First-principles data

Crystal; Symmetry; System; Method; Result; lab value
rhombohedral V2CO; R-3m; biaxially strained by +2% in the (0001) plane; DFT-PBEsol; "lattice parameter a 2.992 Å; unit-cell edge length c 14.38 Å; crystallographic density Dx 5.805 g/cm3; nearest-neighbor distance averaged over all atoms 2.056 Å; shortest bond length from C to its first coordination sphere 2.004 Å; longest C bond length in the first coordination shell 2.004 Å"; -
monoclinic InGaO3; Cm; -; DFT-PBE; "lattice parameter a 12.53 Å; lattice parameter b 3.226 Å; unit-cell edge length c 6.446 Å; crystallographic density Dx 6.162 g/cm3; nearest-neighbor distance averaged over all atoms 1.977 Å; ∠(a, c) of the conventional cell 105.8 deg"; -
trigonal ordered Ga0.5Al0.5N; P3m1; biaxially strained by +1% in the (0001) plane; DFT-PBE; "lattice parameter a 3.205 Å; unit-cell edge length c 20.44 Å; crystallographic density Dx 4.557 g/cm3; nearest-neighbor distance averaged over all atoms 1.933 Å; shortest bond length from Al to its first coordination sphere 1.909 Å; longest Al bond length in the first coordination shell 1.937 Å"; -
monoclinic InSe; C2/m; at 1.5 GPa; PBE+D3(BJ); "lattice parameter a 11.94 Å; lattice parameter b 4.121 Å; unit-cell edge length c 4.293 Å; crystallographic density Dx 6.532 g/cm3; nearest-neighbor distance averaged over all atoms 2.669 Å; shortest bond length from Se to its first coordination sphere 2.669 Å"; InSe (phase not stated) at ambient pressure: density 5.55 g/cm³